{"formula": "RbScTi2O6", "sg": "I-42m", "case": "at 10 GPa", "xc": "PBEsol", "conduction-band effective mass [m0]": 1.23}